Within rev-vdW-DF2, Bi substituting for Te (site 1 of 6) in W2SeTe3 (Pm) (1 in 12) is found to have a density of states within about 0.4 eV of the Fermi level of 0.328 states/eV per atom.

Within GGA-PBEsol, the Bi_Ti defect in Ti2HfCN2 (No. 164) (1 in 8) is found to have a density of states within about 0.4 eV of the Fermi level of 0.315 states/eV per atom.

1T-TiSe2 (P-3m1) was studied in r²SCAN+rVV10, where its density of states within about 0.4 eV of the Fermi level equals 0.236 states/eV per atom.

Within GGA-PBEsol, niobium dioxide (No. 12) is found to have a density of states within about 0.4 eV of the Fermi level of 0.313 states/eV per atom.

The Hf_Ta defect in TaNb2N3 (No. 38) (1 in 5) was studied in optB88-vdW, where its density of states within about 0.4 eV of the Fermi level equals 0.235 states/eV per atom.

Mg3Ni19PtB6 (No. 44) was studied in GGA-PBE (remark: doubtful), where its density of states within about 0.4 eV of the Fermi level equals 0.719 states/eV per atom.

In substituting for Sn in Ti2CSn MAX phase (P63/mmc) (under +1.6% of biaxial strain in the (0001) plane (on the ordered crystal's own axes), 1 in 8) was studied in GGA-PBEsol, where its density of states within about 0.4 eV of the Fermi level equals 0.471 states/eV per atom.

Within optB88-vdW, P substituting for Se (next to 3 Cu and 1 Zn) in CuZnSe2 (R3m) (25% P) is found to have a density of states within about 0.4 eV of the Fermi level of 0.571 states/eV per atom.

Within PBE+D3(BJ), the neutral V_S defect (site 4 of 4) in W3MoS4Te4 (No. 6) (24-atom cell) is found to have a density of states within about 0.4 eV of the Fermi level of 0.376 states/eV per atom.

Within GGA-PBEsol, the N_O defect (next to 4 Be) in Be3CuO4 (No. 38) (1 in 16) is found to have a density of states within about 0.4 eV of the Fermi level of 0.473 states/eV per atom, a net spin moment of the cell of 0.002 μB and a largest spin moment on one atom of 0.003 μB.

The neutral V_Al defect (6-fold site) in Cu2Al3 (No. 164) (45-atom cell) was studied in r²SCAN+D3(BJ), where its density of states within about 0.4 eV of the Fermi level equals 0.224 states/eV per atom.

Within r²SCAN, the Hf_Nb defect (3-fold site) in Nb4C3Si MAX phase (4.17% Hf) is found to have a density of states within about 0.4 eV of the Fermi level of 0.388 states/eV per atom.

Within rev-vdW-DF2, ordered PtSe1.5Te0.5 (No. 156) is found to have a density of states within about 0.4 eV of the Fermi level of 0.339 states/eV per atom.

The Zr_Li defect in CsCl-type LiHg (1 in 16) was studied in GGA-PBEsol, where its density of states within about 0.4 eV of the Fermi level equals 0.382 states/eV per atom.

The O_N defect (next to 4 Nb and 2 Ta) in Ta2NbN3 (No. 38) (1 in 15) was studied in GGA-PBE, where its density of states within about 0.4 eV of the Fermi level equals 0.087 states/eV per atom.

Li4Rh2HgSi (R3m) was studied in LDA, where its density of states within about 0.4 eV of the Fermi level equals 0.384 states/eV per atom.

The neutral V_Mo defect in Cr3Si-type Mo3Al (32-atom cell) was studied in GGA-PBE, where its density of states within about 0.4 eV of the Fermi level equals 0.580 states/eV per atom.

Hf4AgZnAl2Ga4 (No. 2) was studied in GGA-PBEsol, where its density of states within about 0.4 eV of the Fermi level equals 0.514 states/eV per atom and its energy of mixing from Hf4AgZnAl6 and Hf4AgZnGa6 in the C2/m structure equals -7.156 meV/atom.

Within GGA-PBEsol, HfTa3Se3O5 (No. 25) is found to have a density of states within about 0.4 eV of the Fermi level of 0.380 states/eV per atom.

Within RPBE, titanium monoxide (No. 194) is found to have a density of states within about 0.4 eV of the Fermi level of 0.435 states/eV per atom.

Within GGA-PBE, Hf2ZrTi2N5 (No. 12) is found to have a density of states within about 0.4 eV of the Fermi level of 0.389 states/eV per atom.

A neutral O vacancy (site 1 of 2) in Ag3O4 (P21/c) (28-atom cell) was studied in GGA-PBEsol, where its density of states within about 0.4 eV of the Fermi level equals 0.389 states/eV per atom.

Within GGA-PBEsol, cubic zirconium nitride is found to have a density of states within about 0.4 eV of the Fermi level of 0.337 states/eV per atom.

Within r²SCAN, the B_C defect (site 1 of 3) in Ge2Si3C3Sn2 (No. 156) (1 in 9) is found to have a density of states within about 0.4 eV of the Fermi level of 0.058 states/eV per atom.